Calculated properties

| Formula | Case | Functional | Remark | net Bader charge of the tin atom under attack [e] | Bader charge of the leaving oxygen [e] |
|---|---|---|---|---|---|
| SnO2 with an amorphous structure | reaction Sn-O + NH3 → Sn-NH2 + H-O of one molecule with one Sn-O bond, reacting Sn–O bond of 2.05 Å, one selected for a low-lying TS, attacked Sn 5-fold coordinated by O, leaving O with 3 Sn neighbours at 106° and 126° to the bond, molecule not yet present | r2SCAN+rVV10 | a learned potential made the glass | 2.50 | -1.26 |